At the rVV10 level, a neutral vanadium vacancy ($\mathrm{Vac_{V}}$) in PVS$_{4}$ in P$\bar{1}$, triclinic (periodic cell with 36 atoms) shows a density of states within about 0.4 eV of the Fermi energy of 0.371 states/eV per atom.
At the MACE-MPA-0 (machine-learned potential) level, Ti5NiGa4 in P4/mmm shows a formation energy from the elements of -0.45 eV/atom.
At the DFT-PBEsol level, NiAl$_{8}$ in I4/mmm, tetragonal shows a density of states within about 0.4 eV of the Fermi energy of 0.430 states/eV per atom.
At the DFT-PBEsol level, a (001) film of Hf$_{2}$Pd$_{2}$Au (~10 Å thick, indexed on the ordered crystal's axes, outermost Au replaced by Ag) shows a calculated band gap E$_{g}$ of 0.00 eV.
At the DFT-PBEsol level, S replacing F (SF) in LiF$_{2}$H in R$\bar{3}$m, rhombohedral (1 of 16 replaced) shows a total spin magnetic moment of the cell of 1 μ_B.
At the DFT-r2SCAN level, Pt$_{2}$Au$_{2}$Cu$_{3}$(100) surface in P$\bar{1}$, triclinic (thickness t = 8.1 Å) shows a density of states within about 0.2 eV of the Fermi energy of 0.496 states/eV per atom.
At the DFT-HSE06 level, SrCaCr$_{2}$O$_{8}$(100) surface in I$\bar{4}$m2, tetragonal (thickness t = 11.1 Å) shows an IP of 8.31 eV.
According to SCAN, Al3C in R-3m has a density of states within about 0.4 eV of the Fermi energy of 0.229 states/eV per atom.
According to PBEsol+DMFT, La4Fe2AlGaC2 in I4/mmm has a long-time d-shell moment in the paramagnet (maximum over sites) of 0.973 μ_B, a largest unscreened (instantaneous) d-shell local moment of 2.033 μ_B and a ratio of the quasiparticle effective mass to the band mass of 1.950.
At the WC level, HfZr$_{3}$Pd$_{2}$(110) surface in P4mm, tetragonal (thickness t = 9.3 Å) shows a workfunction of 3.81 eV.
At the DFT-HSE06 level, BC8 Si(110) surface (4.7 Å slab, dangling bonds saturated with H) shows an IP of 5.46 eV.
At the DD-r2SCANH level, Bi substituting for Te in Li8N2Te in I41md (1 in 4) (remark: doubtful) shows a total spin magnetic moment of the cell of 1 μ_B.
At the DFT (LDA) level, a neutral Cs antisite on the Rb site (CsRb) in CsRbCd$_{2}$P$_{2}$ in P$\bar{3}$m1, trigonal (pure-element reservoirs, 24-atom supercell) (remark: doubtful: it includes the strain energy of another functional's geometry) shows a defect formation enthalpy ΔH$_{f}$ of -0.05 eV.
At the DFT-PBEsol level, Mg$_{3}$TiRh$_{4}$(11$\bar{2}$0) surface in R$\bar{3}$m, rhombohedral (thickness t = 10.9 Å) shows a γ$_{surf}$ of 1.87 J/m2.
At the DD-r2SCANH level, Ta replacing S (TaS) in gamma-CaSO$_{4}$ in P6$_{4}$22, hexagonal (1 of 6 replaced) shows a calculated widest gap in the density of states around E$_{F}$ of 6.288 eV, a total spin magnetic moment of the cell of 1 μ_B and a highest spin magnetic moment among all atomic sites of 0.277 μ_B.
At the AM05 level, Au replacing Mn (AuMn) in MnAl$_{6}$ in Cmcm, orthorhombic (1 of 4 replaced) (remark: doubtful: it includes the strain energy of another functional's geometry) shows a substitution energy of 0.97 eV.
At the PBEsol+DMFT level, MnIr$_{3}$(111) surface in Pm$\bar{3}$m, cubic (thickness t = 6.5 Å) shows a long-time d-shell moment in the paramagnet (maximum over sites) of 3.635 μ_B and a largest unscreened (instantaneous) d-shell local moment of 3.790 μ_B.
According to PBEsol+D3, Mg$_{3}$Zn$_{2}$In(110) surface in P4/mmm, tetragonal (thickness t = 4.6 Å) has a workfunction of 3.94 eV.
At the EAM (force field) level, Pd$_{2}$PtNi$_{5}$ in Cmmm, orthorhombic shows an isotropic aggregate V$_{S}$ of 2.188 km s⁻¹ and a θ$_{D}$ from the mean sound velocity of 317.2 K.
According to SCAN+rVV10, the (001) surface of YIrGa in Pnma (15.4 Å film) (remark: doubtful: it includes the strain energy of another functional's geometry) has a γ$_{surf}$ of 1.83 J/m2.
According to r2SCAN+rVV10, the (001) surface of RhNi4 in I4/mmm (8.7 Å film) has a total magnetic moment per atom of 0.80 Bohr magnetons per atom.
At the r2SCAN+rVV10 level, Cu replacing Ni (CuNi) in ZrNi$_{2}$Si$_{2}$ in I4/mmm, tetragonal (1 of 10 replaced) shows a substitution energy of 0.71 eV.
According to HSE12, double perovskite La$_{2}$FeCoO$_{6}$(11$\bar{2}$0) surface in R$\bar{3}$, rhombohedral (thickness t = 10.9 Å) has an E$_{vac}$ − E$_{CBM}$ of 3.63 eV.
At the r2SCAN+SOC level, Sb replacing As (SbAs) in Sr$_{5}$BiAs$_{2}$ in Fmmm, orthorhombic (1 of 8 replaced) shows a density of states within about 0.4 eV of the Fermi energy of 0.292 states/eV per atom.
At the DFT-HSE06 level, a neutral Sn-on-Ti antisite in Ti3SnH in Pm-3m (35-atom cell) shows a density of states within about 0.4 eV of the Fermi energy of 0.580 states/eV per atom.
According to mBEEF, BaSr$_{2}$Zr$_{2}$PbO$_{9}$ in P3m1, trigonal has a formation energy from the elements of -3.02 eV/atom.
According to DFT-PBEsol, Bi substituting for V in A15 V3Pt in Pm-3n (1 in 24) has a substitution energy of 2.25 eV.
According to DFT-r2SCAN, MgSi$_{2}$O$_{5}$(001) surface in Cmcm, orthorhombic (thickness t = 9.6 Å) has an E$_{vac}$ − E$_{CBM}$ of 3.49 eV.
According to DFT-PBEsol, AgCuAl(010) surface in P2$_{1}$/m, monoclinic (thickness t = 11.0 Å) (remark: doubtful) has a workfunction of 4.72 eV.
According to DFT-HSE06, a neutral Sb antisite on the Pt site (SbPt) in PtSiSb in Pbca, orthorhombic (periodic cell with 24 atoms) has a calculated E$_{LUMO}$ − E$_{HOMO}$ of 0.000 eV.
According to DFT (LDA), Ge replacing Sb (GeSb) in SbSeCl in R$\bar{3}$m, rhombohedral (1 of 8 replaced) (remark: doubtful) has a total spin magnetic moment of the cell of 0.007 μ_B and a highest spin magnetic moment among all atomic sites of 0.002 μ_B.
At the SG4 level, the (001) surface of Pd8AuIn2 in C2/m (12.1 Å film) shows a workfunction of 4.33 eV.